DFT results

second transition state in the aqueous cleavage of the Ge-Ge bond of GeH(GeH3)2-GeH3 (a cluster model of germanium) by water (helped by NH3), 3 further explicit waters, etchant at 1 mol/L, direct path with no adduct; at this point: H transfer by ωB97M-V/SMD//B3LYP-D4 -> intrinsic atomic orbital charge on the central Ge 0.56 e, intrinsic atomic orbital charge on the leaving Ge -0.06 e